DFT results

Task: estimate the PET-OMat-S (machine-learned potential) result for Zn4NiPtScLa in Amm2, #38.
Answer: E_f -0.51 eV atom⁻¹

Q: What does r2SCAN give for the indium tin selenide In2SnSe in I-42d, #122?
A: The lattice constant a is 6.380 angstrom, the cell parameter along the c axis is 13.04 angstrom, the calculated density is 5.350 g/cm3, the mean NN distance is 2.779 angstrom and the minimum atomic pair distance r_min is 2.776 angstrom.

Task: estimate the HSE06 result for the barium tantalum nitride Ba3TaN3 in Cmcm, #63.
Answer: average volume per atom 23.2 Å³ per atom

Task: estimate the r2SCAN result for an Au dopant on a Pd site (Au(Pd)) in BaPd2Al3 intermetallic in Cmcm, #63 (1-in-8 replacement).
Answer: substitution energy E_sub 0.51 eV

Q: What does HSE06 give for a neutral Ga-on-In antisite defect (Ga(In)) (site 1 of 2) in scandium indium gallium nitride ScIn4GaN6 in P3, #143 (36-atom supercell)?
A: The calculated largest gap near E_F is 1.930 eV and the calculated energy of the lowest unoccupied state relative to the highest occupied state is 1.930 eV.

Task: estimate the HSE06 result for a (010)-oriented surface of magnesium cadmium zinc sulfide MgCd2Zn2S5 in Cm, #8 (7.9 Å slab).
Answer: surface energy per unit area 0.44 J m-2

Q: What does HSE06 give for the (100) surface of Pt4CuAl3 in Fmmm (4.0 Å film)?
A: The calculated electronic band gap is 0.00 eV.

Task: estimate the r2SCAN result for a Ti dopant on a Hf site (Ti(Hf)) (next to 4 C and 1 N) in Hf8C4N3 in C2/m, #12 (1-in-16 replacement).
Answer: substitution energy E_sub 0.19 eV